WB6O12 (R-3) (compare: mixture) was studied in LDA against the same mixture relaxed again, where its energy in LDA above the mixture of its competing phases equals 51 meV per atom. AuInTe2 (I-42d) (compare: mixture) was studied in LDA against the same mixture relaxed again, where its energy in LDA above the mixture of its competing phases equals 19 meV per atom.